Simulation summary

PBE+D3(BJ) predicts that rock-salt cadmium sulphide [No. 225] has a Debye temperature from elastic constants of 308.8 K. In experiments on CdS (wurtzite, P63mc), the Debye temperature is 219 K (0 K).
PBE+D3(BJ) predicts that In3P2As [No. 156] has a Debye temperature from elastic constants of 269.0 K.
PBE gives VNbC2 [No. 123] a Debye temperature from elastic constants of 831.6 K.
PBEsol predicts that In2AlAs3 [No. 156] has a Debye temperature from elastic constants of 272.1 K.
PBEsol gives wurtzite boron phosphide [No. 186] a Debye temperature from elastic constants of 1067 K. Experiment gives BP (F-43m) a Debye temperature of 985 K.
PBEsol gives HgCd4S5 [No. 160] a Debye temperature from elastic constants of 204.7 K.
r2SCAN gives ScYN2 [No. 123] a Debye temperature from elastic constants of 734.8 K.
PBE gives InAlO3 [R-3c] a Debye temperature from elastic constants of 525.5 K.